- PtNiSb4 (space group P2/m, No. 10), (110) surface plane, 12.6-Å-thick slab: HSE06 calculated Eg 0.00 eV
- CsRbAg6Te2S2 (space group Cm, No. 8): HISS+SOC calculated Eg 2.70 eV
- TiMo2 (space group I4/mmm): HSE06 calculated Eg 0.00 eV
- LiO3 (space group Imm2): optB88-vdW calculated Eg 0.00 eV
- TiTaMo2 (space group P4mm, No. 99), (110) surface plane, 8.9-Å-thick slab: HISS calculated Eg 0.00 eV
- InSb2Se (space group P-1, No. 2): LDA calculated Eg 0.63 eV
- Mo3S2Se4 (space group Cm, No. 8): TASK calculated Eg 1.12 eV
- tetragonal strontium hafnate: TASK calculated Eg 5.47 eV [experiment: SrHfO3 (cubic perovskite, Pm-3m): band gap = 6.1 eV]